Hf1 Mg1 Na2 O4 (P2/m, monoclinic) by r2SCAN + spin-orbit coupling -> valence spin splitting 0.00 meV, valence spin splitting coefficient α 0.00 eV Å, conduction spin splitting 0.00 meV, conduction spin splitting coefficient α 0.00 eV Å